DFT results

| formula | symmetry | system | lab value | method | remark | ionization potential [eV] |
|---|---|---|---|---|---|---|
| PbGe3Se4 | - | sheet | - | HSE06@PBE | doubtful | 5.07 |
| germanium (Ge) | - | (110)-oriented surface, 10.2 Å film, hydrogen-capped | - | PBE | - | 4.42 |
| I4PbSn | - | free-standing 2D crystal | - | PBEsol | - | 5.89 |
| wurtzite magnesium telluride | - | (10-10)-oriented surface, 11.9 Å film | - | LDA | - | 6.12 |
| zinc-blende Si0.5Ge0.5 | - | (110)-oriented surface, 5.9 Å film, hydrogen-capped | - | PBEsol | - | 4.69 |
| CdCl2-type cadmium dibromide | - | free-standing 2D crystal, 2 layers | - | r²SCAN+D4 | - | 7.59 |
| theta-aluminum(III) oxide | - | (100)-oriented surface, 11.6 Å film | - | PBE | - | 6.93 |
| rutile-type zirconium(IV) oxide | #136 | (100)-oriented surface, 7.4 Å film | - | PBEsol | - | 7.31 |
| ordered Mg0.5Cd0.5S | #156 | (11-20)-oriented surface, 6.0 Å film | - | r²SCAN+D4 | - | 6.43 |
| Pt3S5Se | #146 | free-standing 2D crystal, 2 layers | - | r²SCAN+rVV10 | doubtful | 5.85 |
| BrKO4 | #88 | (001)-oriented surface, 13.0 Å film | - | PBEsol | - | 7.60 |
| tetragonal potassium acid fluoride | - | (100)-oriented surface, 10.9 Å film | - | PBE | - | 8.02 |
| ordered In0.25Al0.75As | #8 | (010)-oriented surface, 10.2 Å film | - | PBEsol | - | 5.25 |
| BiSbSeTe2 | #12 | free-standing 2D crystal, 1 layer | - | BLYP+D3(BJ) | - | 4.89 |
| ordered PbS0.5Se0.5 | #156 | (11-20)-oriented surface, 7.6 Å film | - | PBEsol | - | 4.63 |
| C2HfSi | - | (11-20)-oriented film, about 10 Å thick (on the ordered crystal's own axes) | - | HSE06 | - | 4.03 |
| PbS2Sn | #166 | (10-10)-oriented surface, 4.8 Å film | - | LDA | - | 5.16 |
| BiSeI | Pnma | (010) surface, 4.2 Å film | BiSeI (Pnma): ionisation energy 6.3 eV (approximate; BiOI contamination observed on sample surface) | PBEsol | - | 6.06 |
| zinc-blende magnesium selenide | - | (110)-oriented surface, 4.2 Å film | - | PBEsol | - | 6.47 |
| ordered GeS0.5Se0.5 | - | free-standing 2D crystal | - | HSE06 | - | 4.60 |
| Bi2Sb2SeTe5 | C2/m | sheet, 2 layers | - | HSE06 | - | 4.99 |
| Bi5SbTe9 | - | neutral Te-site vacancy (V_Te) (site 7 of 9) in a sheet, 30-atom cell | - | r2SCAN | doubtful | 5.11 |
| ditantalum pentoxide (Ta2O5) | #59 | (010)-oriented surface, 6.6 Å film | - | PBEsol | - | 5.67 |
| ordered AlTe0.5S0.5 | - | free-standing 2D crystal | - | PBEsol | doubtful | 4.82 |